Simulation summary

HSE06+D3(BJ) predicts that C2N2S2Se (Pnma) has a computed energy band gap of 3.3 eV.

rev-vdW-DF2 gives Zr4SSe6Te (Cm) a computed energy band gap of 0.0 eV.